Simulation summary

Q: What does r2SCAN meta-GGA give for orthorhombic InB$_{2}$As$_{3}$ (Imm2, no. 44)?
A: The shear modulus (Hill average) is 71.20 GPa, the Young's modulus (Hill average) is 172.7 GPa, the Poisson's ratio (Hill average) is 0.213, the longitudinal speed of sound in a polycrystal is 5.877 km/s, the transverse speed of sound in a polycrystal is 3.550 km/s and the elastic Debye temperature is 448.4 K.

Q: What does MACE-MPA-0 (machine-learned potential) give for cubic BaSrLaFeO$_{6}$ (F$\bar{4}$3m, no. 216) (remark: not the ground state)?
A: The shear modulus (Hill average) is 41.18 GPa, the Young's modulus (Hill average) is 109.8 GPa, the highest zone-centre vibration of the computed cell is 577.1 cm⁻¹, the Poisson's ratio (Hill average) is 0.334, the longitudinal speed of sound in a polycrystal is 5.361 km/s and the transverse speed of sound in a polycrystal is 2.679 km/s.

Task: estimate the EAM (force field) result for tetragonal Pt$_{4}$PdCu$_{4}$ (I4/mmm, no. 139).
Answer: shear modulus (Hill average) 56.54 GPa, Young's modulus (Hill average) 155.0 GPa, elastic constant C11 292.1 GPa, elastic constant C12 118.8 GPa, elastic constant C13 179.6 GPa and elastic constant C33 265.2 GPa

Task: estimate the PET-OMAD-S (machine-learned potential) result for Zr2Ti4NbN7 (R-3m).
Answer: shear modulus (Hill average) 144.1 GPa, Young's modulus (Hill average) 364.5 GPa, elastic constant C11 434.9 GPa, elastic constant C12 136.5 GPa, elastic constant C13 196.8 GPa and elastic constant C33 390.2 GPa

Q: What does PET-MAD-S 1.6 (machine-learned potential) give for tetragonal BaAu$_{3}$Ge (P4/nmm, no. 129)?
A: The shear modulus (Hill average) is 25.40 GPa, the Young's modulus (Hill average) is 67.62 GPa, the elastic constant C11 is 82.56 GPa, the elastic constant C12 is 47.29 GPa, the elastic constant C13 is 62.24 GPa and the elastic constant C33 is 109.0 GPa.

Task: estimate the EAM (force field) result for FeCo5Ni6 (Immm).
Answer: shear modulus (Hill average) 70.62 GPa, Young's modulus (Hill average) 186.7 GPa, highest zone-centre vibration of the computed cell 316.5 cm⁻¹, Poisson's ratio (Hill average) 0.322, longitudinal speed of sound in a polycrystal 5.524 km/s and transverse speed of sound in a polycrystal 2.833 km/s

Task: estimate the PET-MAD-S 1.6 (machine-learned potential) result for CsAlTe2 (I4/mcm).
Answer: shear modulus (Hill average) 10.99 GPa, Young's modulus (Hill average) 27.61 GPa, elastic constant C11 29.79 GPa, elastic constant C12 12.30 GPa, elastic constant C13 7.31 GPa and elastic constant C33 61.43 GPa

Q: What does MACE-MPA-0 (machine-learned potential) give for monoclinic ordered Ba$_{0.5}$Sr$_{0.5}$RuIrO$_{6}$ (C2, no. 5)?
A: The shear modulus (Hill average) is 29.24 GPa, the Young's modulus (Hill average) is 78.44 GPa, the highest zone-centre vibration of the computed cell is 571.1 cm⁻¹, the energy of mixing from SrRuIrO6 and BaRuIrO6 in the P312 structure is 3.849 meV/atom, the Poisson's ratio (Hill average) is 0.342 and the longitudinal speed of sound in a polycrystal is 4.471 km/s.

Q: What does MEAM (force field) give for Pt2Cu5 (C2/c)?
A: The shear modulus (Hill average) is 46.53 GPa, the Young's modulus (Hill average) is 127.5 GPa, the Poisson's ratio (Hill average) is 0.370, the longitudinal speed of sound in a polycrystal is 4.152 km/s, the transverse speed of sound in a polycrystal is 1.887 km/s and the elastic Debye temperature is 270.4 K.

Task: estimate the PET-MAD-S 1.6 (machine-learned potential) result for tetragonal TaWMo$_{2}$ (P4/mmm, no. 123).
Answer: shear modulus (Hill average) 98.40 GPa, Young's modulus (Hill average) 253.2 GPa, elastic constant C11 346.6 GPa, elastic constant C12 123.8 GPa, elastic constant C13 128.1 GPa and elastic constant C33 328.8 GPa

Task: estimate the r2SCAN meta-GGA result for Sc2AlInN4 (Pm).
Answer: shear modulus (Hill average) 54.87 GPa, Young's modulus (Hill average) 147.2 GPa, highest zone-centre vibration of the computed cell 672.5 cm⁻¹, energy of mixing from ScInN2 and ScAlN2 in the Pmc21 structure 39.61 meV/atom, Poisson's ratio (Hill average) 0.342 and longitudinal speed of sound in a polycrystal 7.217 km/s

Q: What does MEAM (force field) give for tetragonal Fe$_{8}$Co (I4/mmm, no. 139)?
A: The shear modulus (Hill average) is 83.48 GPa, the Young's modulus (Hill average) is 217.5 GPa, the elastic constant C11 is 240.6 GPa, the elastic constant C12 is 157.5 GPa, the elastic constant C13 is 153.5 GPa and the elastic constant C33 is 243.6 GPa.

Q: What does PET-OMat-S (machine-learned potential) give for tetragonal Ca$_{5}$Mg$_{4}$Y (P4/mmm, no. 123)?
A: The shear modulus (Hill average) is 12.20 GPa, the Young's modulus (Hill average) is 31.39 GPa, the elastic constant C11 is 34.45 GPa, the elastic constant C12 is 18.71 GPa, the elastic constant C13 is 21.70 GPa and the elastic constant C33 is 28.30 GPa.

Task: estimate the DFT (PBEsol) result for Pb4Sn3S7 (R3m).
Answer: shear modulus (Hill average) 33.51 GPa, Young's modulus (Hill average) 84.79 GPa, elastic constant C11 102.9 GPa, elastic constant C12 30.71 GPa and elastic constant C13 46.89 GPa

Task: estimate the PET-OMAD-S (machine-learned potential) result for Sc6Zn5Si (Cmmm).
Answer: shear modulus (Hill average) 45.23 GPa, Young's modulus (Hill average) 114.2 GPa, Poisson's ratio (Hill average) 0.262, longitudinal speed of sound in a polycrystal 5.366 km/s, transverse speed of sound in a polycrystal 3.047 km/s and elastic Debye temperature 386.7 K

Task: estimate the MACE-MPA-0+D3(BJ) (machine-learned potential) result for orthorhombic InAlTe$_{3}$ (Cmc2$_{1}$, no. 36).
Answer: shear modulus (Hill average) 8.55 GPa, Young's modulus (Hill average) 22.93 GPa, highest zone-centre vibration of the computed cell 322.3 cm⁻¹ and Poisson's ratio (Hill average) 0.341